1. Mo6PtSi (Pm-3): PBEsol formation energy per atom -0.27 eV per atom
2. PbGe₅C₂ (P3m1): rev-vdW-DF2 formation energy per atom 0.60 eV per atom
3. TiMo₂N₃ (titanium molybdenum nitride) (P6₃/mmc): PET-OMat-S (machine-learned potential) formation energy per atom -0.83 eV per atom
4. Ta5MoN6 (Pmm2): PBEsol formation energy per atom -1.19 eV per atom
5. KNaMgF₄ (potassium sodium magnesium fluoride) (I4mm): PBEsol formation energy per atom -3.06 eV per atom
6. intermetallic Fe₂PtNi (I4/mmm): r2SCAN (remark: doubtful: it includes the strain energy of another functional's geometry) formation energy per atom -0.23 eV per atom
7. intermetallic Ru₂NiAg (R-3m): LDA (remark: doubtful: it includes the strain energy of another functional's geometry) formation energy per atom 0.37 eV per atom
8. CsRb₃Cl₂Br₂ (I4/mmm): SevenNet-0 (machine-learned potential) formation energy per atom -1.94 eV per atom
9. TiRu3Al6 (Amm2): PBEsol formation energy per atom -0.53 eV per atom
10. HfTaO₄ (hafnium tantalum oxide) (P2₁/c): PBE formation energy per atom -3.00 eV per atom
11. LiAg2Sb (Fm-3m): PBE+D3(BJ) formation energy per atom -0.23 eV per atom
12. intermetallic RhNi₂Cu₂ (I4/mmm): vdW-DF-C09 (remark: doubtful: it includes the strain energy of another functional's geometry) formation energy per atom 0.11 eV per atom